First-principles data

optB86b-vdW on r2SCAN geometries run on niobium (Im-3m), Sb dissolved (remark: the same calculation in r2SCAN missed its lab check on differences between solutes) finished: activation energy for vacancy-mediated diffusion at equilibrium, referenced to the most stable site = 3.18 eV
PBEsol on r2SCAN geometries run on Re (P63/mmc), dissolved Li (remark: the same calculation in r2SCAN missed its lab check on differences between solutes) finished: activation energy for vacancy-mediated diffusion at equilibrium, referenced to the most stable site = 5.05 eV